compound, symmetry, system, theory, result
K1 P1 Sn1, R3m, -, PBEsol+D3, enthalpy of formation -0.38 eV per atom
Ga1 Sc3 Zn2, P-3m1, ε_biax = -1.6% in the (0001) plane, r2SCAN+rVV10, D(E) averaged from about 0.2 eV below to about 0.2 eV above EF 0.665 states/eV per atom